Computed values

At the dielectric-dependent r²SCAN hybrid on r²SCAN geometries level, the Lomer edge dislocation in InP in F-43m (Burgers vector 1/2⟨110⟩, line along ⟨110⟩, glide plane (001), core structure: 5/7 ring, dipole array with cores 21 Å apart) (remark: the same calculation in HSE06 missed its lab check; the crystal between the cell's cores is strongly sheared) shows a highest filled level above the bulk valence band (over both cores, with a bulk gap of 1.5 eV) of 0.42 eV and a lowest empty level above the bulk valence band (over both cores, with a bulk gap of 1.5 eV) of 1.03 eV. According to dielectric-dependent r²SCAN hybrid on r²SCAN geometries, the perfect screw dislocation in GaAs in F-43m (Burgers vector 1/2⟨110⟩, line along ⟨110⟩, core structure: shuffle set, in the middle of a six-membered ring, dipole array with cores 20 Å apart) (remark: the same calculation in HSE06 missed its lab check) has a highest filled level above the bulk valence band (with a bulk gap of 1.37 eV) of 0.18 eV and a lowest empty level above the bulk valence band (with a bulk gap of 1.37 eV) of 1.07 eV. According to r2SCAN meta-GGA, the 90° partial dislocation of Shockley type in aluminum phosphide (AlP) in F-43m, no. 216 (Burgers vector 1/6⟨112⟩, line along ⟨110⟩, glide plane (111), core structure: glide set, with the single-period reconstruction, dipole array with cores 19 Å apart) (remark: the same calculation in HSE06 missed its lab check; the cell has little or no gap, so it may not be converged; bands overlap or are partly filled) has a highest filled level above the bulk valence band (over both cores, with a bulk gap of 1.92 eV) of 1.17 eV and a lowest empty level above the bulk valence band (over both cores, with a bulk gap of 1.92 eV) of 1.16 eV. According to HSE06 on r²SCAN geometries, the full 60° dislocation in aluminum antimonide (AlSb) in F-43m, no. 216 (Burgers vector 1/2⟨110⟩, line along ⟨110⟩, glide plane (111), core structure: glide set, with a 5/7 ring and a single period, dipole array with cores 21 Å apart) (remark: this method missed its lab check) has a highest filled level above the bulk valence band (over both cores, with a bulk gap of 1.79 eV) of 0.24 eV and a lowest empty level above the bulk valence band (over both cores, with a bulk gap of 1.79 eV) of 1.22 eV. At the r2SCAN meta-GGA level, the 1/6⟨2-203⟩ Frank–Shockley partial in indium nitride (InN) in P63mc, no. 186 ((0001) stacking fault bounded by 1/6⟨2-203⟩ partials running along ⟨11-20⟩, minimum-energy core found, arrayed dipoles with a core-to-core spacing of 15 Å) (remark: the same calculation in HSE06 missed its lab check; the cell has little or no gap, so it may not be converged; bands overlap or are partly filled) shows a highest filled level above the bulk valence band (over both cores, with a bulk gap of 0.08 eV) of 0.95 eV and a lowest empty level above the bulk valence band (over both cores, with a bulk gap of 0.08 eV) of 1.00 eV. According to dielectric-dependent r²SCAN hybrid on r²SCAN geometries, the 1/6⟨2-203⟩ Frank–Shockley partial in gallium nitride (GaN) in P63mc, no. 186 (Burgers vector 1/6⟨2-203⟩, line along ⟨11-20⟩, fault plane (0001), core structure: 5/7 ring, with every atom fourfold, dipole array with cores 16 Å apart) (remark: the same calculation in HSE06 missed its lab check) has a highest filled level above the bulk valence band (over both cores, with a bulk gap of 3.7 eV) of 1.91 eV and a lowest empty level above the bulk valence band (over both cores, with a bulk gap of 3.7 eV) of 3.29 eV. According to r2SCAN meta-GGA, the full 60° dislocation in carbon (C) in Fd-3m, no. 227 (Burgers vector 1/2⟨110⟩, line along ⟨110⟩, glide plane (111), core structure: glide set, with a 5/7 ring and its core atoms paired along the line, dipole array with cores 12 Å apart) (remark: the same calculation in HSE06 missed its lab check) has a highest filled level above the bulk valence band (with a bulk gap of 4.38 eV) of 0.05 eV and a lowest empty level above the bulk valence band (with a bulk gap of 4.38 eV) of 3.38 eV. At the r2SCAN meta-GGA level, the perfect screw dislocation in Ge in Fd-3m (Burgers vector 1/2⟨110⟩, line along ⟨110⟩, lowest core structure found, dipole array with cores 20 Å apart) (remark: the same calculation in HSE06 missed its lab check; the cell has little or no gap, so it may not be converged; bands overlap or are partly filled) shows a highest filled level above the bulk valence band (with a bulk gap of 0.34 eV) of 0.11 eV and a lowest empty level above the bulk valence band (with a bulk gap of 0.34 eV) of 0.10 eV. According to HSE06 on r²SCAN geometries, the intrinsic Frank partial in boron arsenide (BAs) in F-43m, no. 216 ((111) stacking fault bounded by 1/3⟨111⟩ partials running along ⟨110⟩, minimum-energy core found, arrayed dipoles with a core-to-core spacing of 14 Å) (remark: this method missed its lab check) has a highest filled level above the bulk valence band (over both cores, with a bulk gap of 1.84 eV) of 0.08 eV and a lowest empty level above the bulk valence band (over both cores, with a bulk gap of 1.84 eV) of 1.20 eV. At the dielectric-dependent r²SCAN hybrid on r²SCAN geometries level, the Frank partial bounding an extrinsic stacking fault in boron phosphide (BP) in F-43m, no. 216 ((111) stacking fault bounded by 1/3⟨111⟩ partials running along ⟨110⟩, minimum-energy core found, arrayed dipoles with a core-to-core spacing of 16 Å) (remark: the same calculation in HSE06 missed its lab check; the cell has little or no gap, so it may not be converged) shows a highest filled level above the bulk valence band (over both cores, with a bulk gap of 2.0 eV) of 1.12 eV and a lowest empty level above the bulk valence band (over both cores, with a bulk gap of 2.0 eV) of 1.49 eV. According to r2SCAN meta-GGA, the 30° partial dislocation of Shockley type in zinc telluride (ZnTe) in F-43m, no. 216 (Burgers vector 1/6⟨112⟩, line along ⟨110⟩, glide plane (111), core structure: glide set, unreconstructed, dipole array with cores 20 Å apart) (remark: the same calculation in HSE06 missed its lab check) has a highest filled level above the bulk valence band (over both cores, with a bulk gap of 1.8 eV) of 0.58 eV and a lowest empty level above the bulk valence band (over both cores, with a bulk gap of 1.8 eV) of 1.64 eV. At the r2SCAN meta-GGA level, the non-dissociated screw dislocation in gallium phosphide (GaP) in F-43m, no. 216 (Burgers vector 1/2⟨110⟩, line along ⟨110⟩, core structure: glide set, reconstructed with a double period, dipole array with cores 19 Å apart) (remark: the same calculation in HSE06 missed its lab check) shows a highest filled level above the bulk valence band (with a bulk gap of 1.85 eV) of 0.16 eV and a lowest empty level above the bulk valence band (with a bulk gap of 1.85 eV) of 1.38 eV. According to HSE06 on r²SCAN geometries, the 30° partial dislocation of Shockley type in cadmium telluride (CdTe) in F-43m, no. 216 (Burgers vector b = 1/6⟨112⟩, ξ = ⟨110⟩, glide on (111), lowest-energy core configuration among those tried, dipole supercell, d_core–core = 22 Å) (remark: this method missed its lab check) has a highest filled level above the bulk valence band (over both cores, with a bulk gap of 1.52 eV) of 0.38 eV and a lowest empty level above the bulk valence band (over both cores, with a bulk gap of 1.52 eV) of 1.46 eV. According to r2SCAN meta-GGA, the (0001) Shockley partial with b = 1/3⟨1-100⟩ and 90° character in silicon carbide (SiC) in P63mc, no. 186 (4H polytype, Burgers vector 1/3⟨1-100⟩, line along ⟨11-20⟩, glide plane (0001), core structure: glide set, with the double-period reconstruction, dipole array with cores 19 Å apart) (remark: the same calculation in HSE06 missed its lab check) has a highest filled level above the bulk valence band (over both cores, with a bulk gap of 2.61 eV) of 0.48 eV and a lowest empty level above the bulk valence band (over both cores, with a bulk gap of 2.61 eV) of 2.40 eV. At the HSE06 on r²SCAN geometries level, the 30° partial dislocation of Shockley type in silicon (Si) in Fd-3m, no. 227 (Burgers vector 1/6⟨112⟩, line along ⟨110⟩, glide plane (111), core structure: glide set, with its core atoms paired along the line, dipole array with cores 18 Å apart) (remark: this method missed its lab check) shows a highest filled level above the bulk valence band (with a bulk gap of 1.15 eV) of 0.16 eV and a lowest empty level above the bulk valence band (with a bulk gap of 1.15 eV) of 1.11 eV. At the r2SCAN meta-GGA level, the non-dissociated screw dislocation in gallium antimonide (GaSb) in F-43m, no. 216 (Burgers vector b = 1/2⟨110⟩, ξ = ⟨110⟩, lowest-energy core configuration among those tried, dipole supercell, d_core–core = 21 Å) (remark: the same calculation in HSE06 missed its lab check) shows a highest filled level above the bulk valence band (with a bulk gap of 0.42 eV) of 0.08 eV and a lowest empty level above the bulk valence band (with a bulk gap of 0.42 eV) of 0.34 eV.